Computed values

gaseous Hf(SH)2, name: bis(sulfanyl)hafnium by B2GP-PLYP-D3(BJ)//ωB97X-D3(BJ) (remark: not checked against measurements) => vertical ionization energy 7.49 eV, adiabatic ionization energy 7.05 eV, vertical electron affinity 1.08 eV, adiabatic electron affinity 1.18 eV, anion vertical detachment energy 1.26 eV
the gas-phase ion-pair formation e⁻ + SiH2Me → SiHMe⁺ + H⁻ + e⁻ by PBE0-D3(BJ)//ωB97X-D3(BJ) (remark: not checked against measurements) => thermochemical threshold energy at 0 K 10.54 eV
gas-phase reaction cyclo[C(CH3)(SiI3)CHCHCHCH] → MeCp + SiI3 by r²SCAN-D4//PBE0-D3(BJ) (remark: not checked against measurements) => reaction enthalpy at 298 K 225.6 kJ/mol
Ti2AlC (space group P63/mmc), O trapped at a vacancy of C, O neighboring 6 Ti, incl. C vacancy formation, μ_O from H2O with H2 as product, μ_C from pure C by r²SCAN+rVV10 on rescaled r²SCAN geometries (remark: not checked against measurements) => solution energy (without zero-point energy) -1.29 eV, solution energy (with zero-point energy from r2SCAN) -1.51 eV
magnesia (space group Fm-3m), tensile loading in the [111] direction, uniaxial stress state by DFT-r2SCAN (remark: past the first instability in r2SCAN) => transverse strain (perpendicular to the load and to [1-10], at 47.5% tensile strain) 3.8 %, transverse strain (perpendicular to the load and to [1-10], at 50% tensile strain) 4.2 %
amorphous indium gallium oxide (2:1 In:Ga) with one O replaced by N, O site, d(Ga–O) = 1.92, 1.94 Å and d(In–O) = 2.06 Å in the defect-free cell by DFT-r2SCAN (remark: a learned potential made the glass; not checked against measurements, and a related check on crystals missed; one site in one model; in a larger cell the conduction band may take its electrons) => reaction energy of filling the O vacancy (negative if favourable) (from ½N2, charge 0 when empty and -1 when filled, Fermi level at the conduction band minimum) 1.23 eV, reaction energy of filling the O vacancy (negative if favourable) (from ½N2, charge +2 when empty and -1 when filled, Fermi level at the conduction band minimum) 2.69 eV
a-InGaZnO4, In atom (bonded to 5 O; 2.76 Å from the defect) at interstitial H (charge +1; as a hydroxyl; nearest metals Zn at 2.3 Å, Zn at 2.5 Å, In at 2.5 Å, In at 2.6 Å and In at 2.8 Å) by DFT-r2SCAN (remark: such values missed their lab check, which had only other elements; a learned potential made the glass; the sign means little, as η is near 1) => quadrupole coupling C_Q of ¹¹⁵In 239 MHz, field-gradient asymmetry η 0.90
Cu substituting for Al at the metastable form of the coincidence interface of Al-terminated θ-CuAl2(001) with N-terminated WC-type TaN(0001), substituting on the most open Al site, one antisite atom per 1.08 nm², matched at 3:15 surface cells, rotated by 15°, TaN strained by 0.1% and -3.7% by DFT-r2SCAN (remark: not checked against measurements; an idealized interface, with no sites tried inside the TaN; the clean interface may be only metastable; a lower structure may exist) => segregation energy from a substitutional site in bulk CuAl2 (negative if bound) -0.48 eV
O₂Ge-back-bonded Ge dangling bond near the GeO2/Ge(001) interface of model 2, 1.1 Å into the amorphous GeO2 from interface 1, total charge 0, reaction: Ge• + HF → Ge-F + H by LC-ωPBE (remark: one path at one site in one model; a route with other bond changes is lower; an end point may not be fully relaxed; more than one step, with one saddle converged; not checked against measurements) => reverse barrier 1.12 eV
L12 ScPd3 (space group Pm-3m), r2SCAN-optimized geometry by r²SCAN + SOC + Boltzmann transport with a constant mean free path (remark: the same calculation in r2SCAN missed its lab check) => ordinary weak-field Hall coefficient at 295 K (negative if electron-like) 2.62 ×10⁻¹⁰ m³/C
NH2/NH-terminated amorphous Si3N4 (4.3 NH2/nm², 4.3 NH/nm²), reaction N-H* + WOCl4 → N-WCl4(OH)*, supercell area 1.16 nm², p_gas = 10 Pa by transition-state theory on HSE06-D3(BJ)//r²SCAN+rVV10 (remark: r2SCAN+rVV10 missed its lab check on sticking probabilities; includes a surface proton's move; its edge-sharing tetrahedra may be unusually reactive; one patch of a glass that a learned potential made; other bonds change too; the slab has a lower form) => log10 of the rate constant of the reaction from the adsorbed state in s⁻¹ (250 °C) 0.9
IrF5* → IrF4* + F* on Ir(111) by optB88-vdW//rev-vdW-DF2 (remark: the same calculation in rev-vdW-DF2 missed its lab check; further bonds break past the saddle) => activation barrier from the adsorbed reactant 0.43 eV